{"formula": "ordered ZnS0.5Se0.5", "sg": "P3m1, No. 156", "case": "P3m1 atomic arrangement with 12% mixed pairs", "xc": "Stillinger-Weber (force field)", "relative energy vs. the P3m1 ordering with 38% heteroatomic pairs [meV per atom]": -2.204}